Calculated properties

Calculations on LuMoO4 (space group P-1) with G₀W₀@r2SCAN (with r2SCAN's spin-orbit coupling added) yield a theoretical excess of the least direct gap over the band gap by G0W0 with spin-orbit coupling of 0.09 eV.

Calculations on TiSnO4 (space group Cmmm) with G₀W₀@r2SCAN (with r2SCAN's spin-orbit coupling added) yield a theoretical excess of the least direct gap over the band gap by G0W0 with spin-orbit coupling of 0.00 eV.